Crystal; Symmetry; Theory; Density of states N(E) averaged over approximately EF ± 0.4 eV [states/eV per atom]
ZrTiPd14; P4/mmm, tetragonal; TM; 0.970